gaseous YBr2(NH2)⁻, doublet, anion of: amidodibromoyttrium / ωB97X-D3(BJ) / Y–Br distance (center to ligand) 2.678 Å / Y–N interatomic distance 2.149 Å / θ_Br-Y-Br 119 ° / bond angle ∠(Br–Y–N) 109 °